According to HSE06, orthorhombic Al₅NPAs₃ (Imm2) has a theoretical minimum direct energy gap of 1.765 eV.
According to DD-r²SCANH, triclinic C₃F₆ (P1̄) (under 2 GPa) has a theoretical minimum direct energy gap of 9.748 eV.
At the r2SCAN level, trigonal Bi₂CN₂O₂ (P3̄m1) (lattice fixed to that of Y₂CN₂O₂) shows a theoretical minimum direct energy gap of 2.919 eV.
At the HSE06 level, CsTlCu2F4 (I222) shows a theoretical minimum direct energy gap of 4.003 eV.
According to PBEsol0, hexagonal SnCuLa₃Se₇ (P6₃) (+2% (0001) biaxial strain) has a theoretical minimum direct energy gap of 3.042 eV.
At the mTASK level, monoclinic HfTeSe₄ (C2/m) shows a theoretical minimum direct energy gap of 1.237 eV.
At the DD-r²SCANH level, trigonal Sr₂SeI₂ (P3̄m1) shows a theoretical minimum direct energy gap of 5.368 eV and a median optical excitation energy of 8.685 eV.
According to DD-r²SCANH, rhombohedral Nb₂LiKO₆ (R3) has a theoretical minimum direct energy gap of 6.917 eV.